HSE06-D3(BJ) on r²SCAN+rVV10 geometries predicts that free-standing monolayer h-BN with a divacancy (in a periodic sheet of 70 atoms) has a calculated gap between the filled and empty levels at Γ of 3.51 eV.
ωB97M-V//ωB97X-D3(BJ) predicts that the gas-phase dissociation RuO2H⁻ → Ru(O)H + O⁻ (remark: not checked against measurements; unsure, as CCSD(T) disagrees) has a reaction energy for dissociation at 0 K of 6.39 eV.
ωB97M-V//ωB97X-D3(BJ) predicts that the gas-phase dissociation CHBrI⁻ → CBrI + H⁻ (remark: not checked against measurements) has a reaction energy for dissociation at 0 K of 4.87 eV.
RPBE//r²SCAN+rVV10 gives the reaction SiHCl3(g) → SiCl3* + H* (dissociative adsorption; SiCl3 goes to the Si rest atom and H to the Si adatom) at an adatom and the nearest rest atom (bare Si and bare Si) on clean Si(111)-2×2 with adatoms (1.54 nm² supercell) (remark: r2SCAN+rVV10 missed its lab check on barriers; a barrierless path may exist) an activation energy Ea measured from the adsorbed state of 0.55 eV, a ΔE‡ relative to separated reactants of 0.75 eV, a reverse activation energy of 1.93 eV and an overall reaction barrier, taken as the largest uphill energy difference from any earlier to any later state of 0.75 eV.
HSE06 (partly with r²SCAN force constants) + T-matrix and Boltzmann transport predicts that Sr replacing Si in 4H-SiC (space group P63mc) (4H structure, k site of the Si sublattice, defect charge -2, 1e20 defects per cm³, phonon-carrier scattering excluded, isotropic average) (remark: the same calculation in r2SCAN missed its lab check on dopants that give free carriers; the defect's scattering is probably a little low; may not be converged in the phonon mesh; from a small supercell, whose images affect the defect strongly) has a lattice thermal conductivity κL at 300 K including only the force-constant perturbation of the defect of 178 W/m-K.
PBEsol on r²SCAN geometries gives selenium on the nitrogen site at the (10-10) inversion domain boundary (IDB*) in gallium nitride GaN (space group P63mc) (net charge +1 e) (remark: not checked against measurements) a segregation energy at the site closest to the fault plane (negative = bound) of 0.049 eV and a ΔE_seg (most favorable site near the fault, negative = segregation favored) of -0.075 eV.
r²SCAN+rVV10 with HSE06 band edges gives Ga replacing Ge in cristobalite-like GeSe2 (space group I-42d) (remark: this method missed its lab check) a most positive stable charge of 1 e and a lowest charge state that is stable of -1 e.
r²SCAN gives an O atom (bonded to 4 In; to 3 In without the defect; 2.69 Å from the defect) at interstitial H (charge -1; as H on metal; nearest metals In at 1.8 Å, In at 2.1 Å, In at 3.1 Å, In at 3.5 Å and In at 3.7 Å) in amorphous indium gallium oxide with an atomic In:Ga ratio of 3:1 (remark: such values missed their lab check; a learned potential made the glass; usually not the lowest form at this charge) a ¹⁷O quadrupole coupling C_Q (eQV_zz/h) of 2.58 MHz and an asymmetry parameter of the nuclear quadrupole interaction of 0.18.
HISS gives missing O atom near the interface of amorphous SiO2 with amorphous InGaZnO4 (site with 1 Ga and 2 In neighbors in amorphous InGaZnO4, 1.3 Å away from interface 1, electron chemical potential at the a-InGaZnO4 VBM, with respect to O2 molecules) (remark: one site in one model; not checked against measurements) a defect formation energy E_f for q = +1 of 1.38 eV.
transition-state theory on HSE06-D3(BJ)//r²SCAN+rVV10 predicts that the reaction O-H* + Ru(EtCp)2 → O-Ru(EtCp)* + EtCpH (Ru(EtCp)2 = bis(ethylcyclopentadienyl)ruthenium) at a full inhibitor layer of butylphosphonic acid (bound by BuPO3H2 + OH* → PC4H10O3* + H2O; 1.4 per nm²) on native oxide of tungsten, modeled as amorphous WO3 with 4.1 OH per nm² (supercell area 1.46 nm², p_gas = 10 Pa) (remark: not checked against measurements; an upper limit; from a constrained structure, not a true saddle; one patch of a glass that a learned potential made; with estimated vibrations) has a log10 of the reactive sticking coefficient at 250 °C of -10.7.
rev-vdW-DF2//r²SCAN+rVV10 gives HfCl4 adsorbed on a full inhibitor layer of 1-hexyne (bound by BuCCH → C6H9* + ½ H2; 5.4 per nm²), less one molecule per cell, on bare W(110) surface (1.48 nm² supercell) (remark: not checked against measurements) a molecular adsorption energy, E(surface + molecule) − E(surface) − E(molecule) of -0.32 eV.
r²SCAN ΔSCF on r²SCAN+rVV10 geometries gives a C atom (in a molecule with no bond to the surface; bonded to H and 2 C; one of 2 alike) of intact adsorbed pyrrole on OH-terminated amorphous Al2O3 (7.2 OH nm⁻²) (at a coverage of 0.90/nm²) (remark: not checked against measurements; one small patch, and a learned potential made the glass; the surface is metastable, as it has a lower form; a bond of the surface opens) a core-level C 1s binding-energy shift (relative to C bonded to H and 2 C in gaseous pyrrole) of -0.76 eV, an initial-state part of the C 1s shift (relative to C bonded to H and 2 C in gaseous pyrrole) of 0.18 eV and a final-state (screening) part of the C 1s shift (relative to C bonded to H and 2 C in gaseous pyrrole) of -0.94 eV.